[DFT (PBEsol)] tetragonal Co4Ni2AlIn5 in I4/mmm (remark: doubtful: the cell and its end members may not have kept one structure): energy of mixing ΔE_mix (reference states: Co2NiAl3 and Co2NiIn3, both in space group P4/mmm) = 28.20 meV per atom